{"compound": "rutile vanadium dioxide(001)", "space_group": "P4_2/mnm, no. 136", "system": "5.6-Å-thick slab", "method": "DFT (r2SCAN)", "net magnetization [μB per atom]": 0.33}
{"compound": "Mo2SSeTe2", "space_group": "P3m1, no. 156", "system": "neutral Se on the Te site (site 2 of 2), vs. pure elements, 24 atoms/cell", "method": "MACE-MPA-0+D3(BJ) (machine-learned potential)", "E_f [eV]": -0.71}
{"compound": "Cd2SSe", "space_group": "R-3m, no. 166", "method": "DFT (PBEsol)", "mean atomic volume [Å3/atom]": 21.0}
{"compound": "Co6Pd(100)", "space_group": "C2/m, no. 12", "system": "11.7-Å-thick slab", "method": "DFT (PBEsol)", "net magnetization [μB per atom]": 1.51}
{"compound": "Al2InGaO6", "space_group": "R3", "method": "SevenNet-l3i5 (machine-learned potential)", "Θ_D (elastic) [K]": 649.0}
{"compound": "CuSn3O4", "space_group": "P4mm, no. 99", "system": "substitutional Al on the Sn site (site 1 of 3), doped with 8.33% aluminum", "method": "DFT (LDA)", "DOS near E_F (about ±0.4 eV) [states/eV per atom]": 0.116}
{"compound": "SrAl2Si2", "system": "(11-20) film, about 8 Å thick (on the ordered crystal's own axes), with Y for the outermost Sr", "method": "DFT (r2SCAN)", "workfunction [eV]": 3.92}
{"compound": "AgCu2Al3(100)", "space_group": "C2, no. 5", "system": "9.1-Å-thick slab", "method": "DFT (PBEsol)", "nearest-neighbor distance averaged over all atoms [Å]": 2.600, "extent of the slab's atomic coordinates along the surface normal [Å]": 7.250, "minimum atomic pair distance r_min [Å]": 2.565}
{"compound": "In2Ga2Se3Te", "space_group": "P3m1, no. 156", "system": "neutral Te-site vacancy, (0001) biaxial strain ε = -3% (indexed on the ordered crystal's axes), 32 atoms per cell, elemental reference states", "method": "PBEsol+D3(BJ)", "remark": "doubtful: it includes the strain energy of another functional's geometry", "E_f [eV]": 0.69}
{"compound": "HfTiTe4", "system": "neutral Hf-site vacancy in a sheet, supercell of 36 atoms", "method": "DFT (PBEsol)", "workfunction [eV]": 5.05}
{"compound": "A15 Nb3Sn", "space_group": "Pm-3n", "system": "neutral Nb-on-Sn antisite, 32-atom cell", "method": "DFT (r2SCAN)", "remark": "doubtful: the average over energy may be far from the value at the Fermi level itself, and can even change the other way", "DOS near E_F (about ±0.4 eV) [states/eV per atom]": 0.938}
{"compound": "SrCdZnAs2", "space_group": "P3m1, no. 156", "system": "neutral Zn on the As site (next to 3 Cd and 1 Zn), vs. pure elements, 45 atoms/cell", "method": "SevenNet-l3i5 (machine-learned potential)", "E_f [eV]": 1.64}
{"compound": "silver hydrogen fluoride(11-20)", "space_group": "R-3m, no. 166", "system": "3.7-Å-thick slab", "method": "DFT (PBE)", "calculated minimum direct energy gap [eV]": 2.534}
{"compound": "RbAgHfTe3(010)", "space_group": "P2_1/m, no. 11", "system": "8.3-Å-thick slab", "method": "HSE06@PBE", "calculated minimum direct energy gap [eV]": 2.012}
{"compound": "GaAlO3", "space_group": "Cm, no. 8", "system": "substitutional Zn on the Ga site (6-fold site), 1 of 6 replaced", "method": "DFT (r2SCAN)", "net μ_spin per cell [μ_B]": 1, "highest spin moment of any atom [μ_B]": 0.139}
{"compound": "Ta3Al5", "space_group": "Pmmm", "system": "neutral Al vacancy (site 3 of 4), 32-atom cell", "method": "DFT (PBE)", "average nearest-neighbor outward relaxation at the defect site [Å]": -0.030, "maximum atomic displacement in the host lattice [Å]": 0.102}